As measured, ZrTiO4 (orthorhombic, Pbcn) at ambient pressure has a density of 5.15 g/cm³ (theoretical density from unit cell). According to r2SCAN, monoclinic zirconium titanate (ZrTiO4) in P2_1/m, #11 (under 6 GPa) has a lattice parameter a of 6.202 Å, a lattice constant b of 3.637 Å, a lattice parameter c of 6.293 Å, a ρ_calc of 5.297 g/cm³ and a mean NN distance of 1.907 Å. According to PBE, tetragonal BaNi2AsSb in I4mm, #107 (remark: doubtful: it includes the strain energy of another functional's geometry) has a formation energy of -0.6 eV atom⁻¹.